DFT results

compound & space group & system & theory & remark & result \\
\hline
Cd4ZnSe4Te & Cm & neutral Te interstitial, 30-atom cell & PBEsol0 & - & computed widest gap near the Fermi level 1.958 eV; computed gap between filled and empty levels 1.958 eV \\
Nb5Si3 & P63/mcm & Na substituting for Nb (8-fold site), 1 in 20 & rev-vdW-DF2 & doubtful: it includes the strain energy of another functional's geometry & substitution energy 2.93 eV \\
In$_4$ZnBa (110) surface & #63 & slab thickness = 4.5 Å & HSE06 hybrid DFT & - & density of states within about 0.2 eV of the Fermi level 0.433 states/eV per atom \\
AgCl & #160 & S incorporated on the Cl sublattice (site 2 of 4), sublattice concentration 1/16 & DFT (PBEsol) & doubtful: the moment doesn't fit the electron count, so bands are partly filled on this k-mesh & net spin moment of the cell 0.555 μB; largest spin moment on one atom 0.132 μB \\